Calculated properties

GaTaO4 [#216]
functional: DFT-HSE06
mean electron mass: 0.72 electron masses